First-principles data

Crystal & Symmetry & Method & Remark & Result \\
\hline
Hg2SbI & P3m1 & r²SCAN & - & electronic DOS in a window of about ±0.2 eV centered on the Fermi energy 0.343 states/eV per atom; ⟨vF⟩ 7.312 10⁵ m/s \\
Al2NP & #156 & GGA-PBE & without LO-TO splitting & ω_max(Γ) 629 cm⁻¹ \\
In2NP & #164 & WC & doubtful & ⟨vF⟩ 6.667 10⁵ m/s \\
ZrPtSi & F-43m & PET-OMat-S+D3(BJ) (machine-learned potential) & - & softest optical mode frequency at q = 0 (negative if unstable) 217.4 cm⁻¹ \\